First-principles data

Q: What does MACE-MPA-0+D3(BJ) (machine-learned potential) give for substitutional phosphorus on the arsenic site in Rb2SnAs2 (Ibam, No. 72) (1-in-12 replacement)?
A: The substitution energy is 0.14 eV.

Q: What does r2SCAN+rVV10 give for substitutional molybdenum on the iron site (next to 8 Co and 4 Ni) in Fe2Co3Ni3 (P-4m2, No. 115) (1-in-8 replacement) (remark: doubtful: it includes the strain energy of another functional's geometry)?
A: The substitution energy is 0.90 eV.

Task: estimate the MACE-MPA-0+D3(BJ) (machine-learned potential) result for substitutional sulfur on the oxygen site (next to 2 Ca and 4 Sr) in Sr3CaO4 (Cmmm, No. 65) (1-in-16 replacement).
Answer: substitution energy 2.47 eV

Task: estimate the GGA-PBEsol result for substitutional gallium on the indium site in Mg6RhIn2 (P31m, No. 157) (1-in-12 replacement).
Answer: substitution energy -0.03 eV

Q: What does OFR2 give for substitutional platinum on the rhodium site in RhNi3Al4 (P4/mmm, No. 123) (1-in-4 replacement) (remark: doubtful: it includes the strain energy of another functional's geometry)?
A: The substitution energy is 0.26 eV.

Q: What does r²SCAN give for substitutional tungsten on the scandium site in zircon-type ScVO4 (1-in-6 replacement)?
A: The substitution energy is 6.42 eV.

Q: What does SevenNet-0+D3(BJ) (machine-learned potential) give for substitutional arsenic on the bismuth site in La3Cu3Bi4 (I-43d, No. 220) (1-in-16 replacement)?
A: The substitution energy is -0.27 eV.

Q: What does MACE-MPA-0 (machine-learned potential) give for Be substituting for Pd in VPd3 (Pm-3m) (1 in 24)?
A: The substitution energy is 0.44 eV.